DFT results

Within r2SCAN with HSE06 band edges, F on O's site in Li2W2O7 in P-1 (site 2i at 0.08 0.71 0.87, in the growth that favours it most) is found to have a ΔH_f (E_F = E_VBM + E_g/2) of 0.12 eV.

Within r2SCAN with HSE06 band edges, a Sb-on-Te substitution in Ca₃O₁₂Te₂Zn₃ in Ia3̄d (remark: further charges may be stable) is found to have a (-1/0) thermodynamic transition level above the valence band edge of 1.19 eV and a (-1/0) thermodynamic transition level below the conduction band edge of 3.04 eV.

Within PBE0, La on Hf's site next to interstitial F in monoclinic HfO2 in P21/c (remark: the host may rearrange around La_Hf–F_i(0); the host may rearrange around F_i(0); F_i can rearrange into a lower defect) is found to have an association energy (energy released on pairing) for (La_Hf-Fᵢ) (q = 0) formed from La_Hf (q = 0) + Fᵢ (q = 0) of 2.40 eV.

The (001) surface of LaZn2InAl in I-4m2 (ending in half a plane of La over Zn) was studied in r2SCAN meta-GGA, where its workfunction equals 2.4 eV.

The (10-14) surface of SrGa2Sb2 in R-3m (ending in Ga over SrSb2) was studied in r2SCAN+rVV10, where its mean in-plane tensile surface stress equals 0.7 N/m.

Within r2SCAN+rVV10, NbTe₆Ti₂ in C2/m is found to have an E_exf per unit area of 21.2 meV/Å², an exfoliation energy per atom of 86 meV per atom, an exfoliation energy for a more favorable stacking order of 23.5 meV/Å², a density of states D(E_F) of the free-standing layer of 0.42 per eV per atom and a monolayer WF of 4.86 eV.

Within r2SCAN meta-GGA, the (110) surface of La5Ru2Sn in I4/mcm (ending in La4Ru2 over Ru and, on the other side, ending in Ru over 2 La) is found to have a mean specific surface energy of 0.87 J/m² and a half the trace of the mean surface stress tensor (tensile positive) of 0.4 N/m.

Within r2SCAN meta-GGA, the (111) surface plane of BaCaF₇Ga in P2/c (terminated by 4 F, with 3 F beneath) is found to have a displacement of surface fluorine atoms away from the middle of the slab of -0.11 angstrom.

Within r2SCAN with HSE06 band edges, a Mg-on-Al substitution in Al₂Ca₂Hf₂O₉ in Pbcn is found to have a no-phonon line energy for electron trapping by the defect in charge state 0 of 5.30 eV, a lattice relaxation energy for electron capture by the 0 charge state of 1.43 eV, an average phonon energy for electron capture in charge state 0 of 60 meV, a lower-bound estimate of the Huang–Rhys parameter S for electron trapping in charge state 0 of 23.8, a classical CC-diagram barrier to nonradiative electron trapping by a defect of charge 0 of 2.61 eV and a vertical emission energy for radiative electron capture by the 0 state of 3.87 eV.

The (011) surface of AgAlTeSe in I212121 (ending in Se over Al, from the bulk band edges) was studied in r2SCAN+rVV10, where its valence band maximum below the vacuum level equals 5.8 eV.

The (100) surface of ScZr6In in P4/mmm (ending in ScZr2In over 4 Zr) was studied in r2SCAN meta-GGA, where its workfunction equals 3.6 eV.

A F-on-Se substitution in S₅SeSr₆ in C2/m was studied in r2SCAN+rVV10 with HSE06 band edges, where its number of unpaired spins in charge state +1 equals 0.00 and its number of unpaired spins in charge state 0 equals 1.